Simulation summary

r2SCAN+rVV10 predicts that the reaction Si-O + HBr → Si-Br + H-O of one molecule with one Si-O bond in a-Hf2Si2O5N2 (activated complex for one scissile bond of 1.61 Å, chosen for a low-energy TS, Si under attack linked to 3 O and 1 N, leaving-group O linked to 2 Si at 176° to that bond) (remark: a learned potential made the glass; the attacked bond doesn't fully break) has an imaginary wavenumber with the rest of the glass held still of 464 cm-1, a distance from the attacked Si to the leaving O of 1.73 Å, a distance from the attacked Si to the molecule's Br of 2.80 Å, a distance from the molecule's Br to the transferred H of 1.72 Å and a distance from the leaving O to the transferred H of 1.22 Å.